Within MACE-MPA-0+D3(BJ) (machine-learned potential), Sn4S7Se [R3m] (+3.6% biaxial strain in the (0001) plane) is found to have a strain energy of 17.49 meV atom⁻¹ and an average in-plane stress (tensile positive) of 3.109 GPa.

Within GGA-PBE, Ag3AuIn4N4I4 [C2] (+2.4% uniaxial strain along [010]) is found to have a strain energy of 1.883 meV atom⁻¹ and a uniaxial stress σ (positive in tension) of 1.055 GPa.

In6SbAs2P3 [No. 157] ((0001)-plane biaxial strain: +1%) was studied in PET-MAD-S 1.6 (machine-learned potential), where its strain energy equals 2.047 meV atom⁻¹ and its average in-plane stress (tensile positive) equals 1.155 GPa.

Within EAM (force field), CoPt2Ni [No. 65] ((100)-plane biaxial strain: +1.5%) (remark: not the ground state) is found to have a strain energy of 5.071 meV atom⁻¹ and an average in-plane stress (tensile positive) of 4.265 GPa.

GaAlAsSb [No. 160] ((0001)-plane biaxial strain: +3%) was studied in PBE+D3(BJ) (remark: doubtful: it includes the strain energy of another functional's geometry), where its strain energy equals 12.15 meV atom⁻¹.

Within PET-OMat-S (machine-learned potential), cubic LaAlO3 (ε_[111] = +0.8%, uniaxial) is found to have a strain energy of 0.774 meV atom⁻¹ and a uniaxial stress σ (positive in tension) of 2.783 GPa.

CuO [P42/mmc] (-0.8% biaxial strain in the (001) plane) was studied in PET-MAD-S 1.6 (machine-learned potential), where its strain energy equals 0.834 meV atom⁻¹ and its average in-plane stress (tensile positive) equals -1.547 GPa.

Within PBE+D3(BJ), WMoS2Se2 [No. 187] ((0001)-plane biaxial strain: -1.5%) is found to have a strain energy of 7.306 meV atom⁻¹ and an average in-plane stress (tensile positive) of -4.128 GPa.

PdNi9Al2 [P4/mmm] (-1% biaxial strain in the (001) plane) was studied in PET-OMat-S (machine-learned potential), where its strain energy equals 1.541 meV atom⁻¹ and its average in-plane stress (tensile positive) equals -2.202 GPa.

Within PET-MAD-S 1.6 (machine-learned potential), Pb3ZrTi2O9 [Pmm2] (+0.5% biaxial strain in the (001) plane) is found to have a strain energy of 0.392 meV atom⁻¹ and an average in-plane stress (tensile positive) of 0.948 GPa.

KLaTi2O6 [No. 123] (biaxially strained by +2% in the (001) plane, cell otherwise fixed) was studied in LDA, where its strain energy equals 12.89 meV atom⁻¹ and its average in-plane stress (tensile positive) equals 9.007 GPa.

Within GGA-PBE, a 2D sheet of CdZnCl4 (+2% in-plane biaxial strain) is found to have a strain energy of 3.406 meV atom⁻¹ and an average in-plane stress σ_2D (+ tensile, − compressive) of 0.827 N/m.

A 2D sheet of WMoSe4 (+1.2% in-plane biaxial strain) was studied in GGA-PBEsol, where its strain energy equals 3.649 meV atom⁻¹ and its average in-plane stress σ_2D (+ tensile, − compressive) equals 1.693 N/m.

Within GFN1-xTB (tight binding), rutile RuO2 ((001)-plane biaxial strain: -2.4%) is found to have a strain energy of 11.31 meV atom⁻¹ and an average in-plane stress (tensile positive) of -8.003 GPa.

HfTiV2O8 [No. 3] ((001)-plane biaxial strain: +1.6%) was studied in MACE-MPA-0 (machine-learned potential), where its strain energy equals 4.349 meV atom⁻¹ and its average in-plane stress (tensile positive) equals 3.526 GPa.

A 2D sheet of Cd2ZnCl6 (+2.4% in-plane biaxial strain) was studied in PBE+D3, where its strain energy equals 6.636 meV atom⁻¹ and its average in-plane stress σ_2D (+ tensile, − compressive) equals 1.076 N/m.

YAg4In [No. 216] ((001)-plane biaxial strain: -1.5%) was studied in LDA, where its strain energy equals 4.196 meV atom⁻¹ and its average in-plane stress (tensile positive) equals -2.434 GPa.

Within PET-OMat-S+D3(BJ) (machine-learned potential), Ba2ZrTiO6 [P4/mmm] (-1.5% uniaxial strain along [110]) is found to have a strain energy of 2.486 meV atom⁻¹ and a uniaxial stress σ (positive in tension) of -3.835 GPa.

Ge3Si3N8 [P-6] (+2% biaxial strain in the (0001) plane, other dimensions held) was studied in GGA-PBE, where its strain energy equals 13.73 meV atom⁻¹ and its average in-plane stress (tensile positive) equals 9.127 GPa.

Ga2AlBAs4 [P3m1] (-1.5% uniaxial strain along [1-100]) was studied in GGA-PBEsol, where its strain energy equals 1.612 meV atom⁻¹ and its uniaxial stress σ (positive in tension) equals -1.764 GPa.

Within r²SCAN, NaAgSe [No. 129] ((001)-plane biaxial strain: +0.75%) is found to have a strain energy of 0.631 meV atom⁻¹ and an average in-plane stress (tensile positive) of 0.497 GPa.

Ag3Au5 [No. 139] ((110)-plane biaxial strain: +2%) was studied in GGA-PBE, where its strain energy equals 3.495 meV atom⁻¹ and its average in-plane stress (tensile positive) equals 1.400 GPa.

Within PW91, LaAgO2 [No. 187] ((0001)-plane biaxial strain: -3%) (remark: doubtful: it includes the strain energy of another functional's geometry) is found to have a strain energy of 14.94 meV atom⁻¹.

zinc-blende SiGe [F-43m] (+2.4% biaxial strain in the (110) plane, other dimensions held) was studied in GFN1-xTB (tight binding), where its strain energy equals 13.73 meV atom⁻¹ and its average in-plane stress (tensile positive) equals 3.683 GPa.